Simulation summary

Task: estimate the r2SCAN meta-GGA result for the iron aluminum boride Fe6Al2B [Fm-3m].
Answer: states at the Fermi level 0.80 per eV per atom

Task: estimate the r2SCAN meta-GGA result for the Ir-Cu-Ag compound IrCuAg [P4/nmm].
Answer: states at the Fermi level 0.37 per eV per atom

Task: estimate the r2SCAN meta-GGA result for the Zr-Ti-Co compound ZrTi2Co9 [R-3m].
Answer: states at the Fermi level 1.04 per eV per atom

Task: estimate the r2SCAN meta-GGA result for the strontium nickel germanide SrNiGe [P213].
Answer: states at the Fermi level 0.22 per eV per atom